Computed values

nickel (Ni) (space group No. 225), silver as a solute on the (111) face, unreconstructed, with the B step (close-packed, with a triangular microfacet), on the vicinal (332) surface with terraces 11.3 Å wide, one Ag per 7.3 Å of step, with Ag in place of a top-layer Ni atom at the step's foot by RPBE on rescaled PBEsol geometries -> magnetic moment on the Ag atom 0.0 μB